Calculations on indium ad-atom on a single freestanding sheet of 2H-phase MoTe2 with r²SCAN+rVV10 yield a most stable charge with Fermi level in mid gap of 1 e.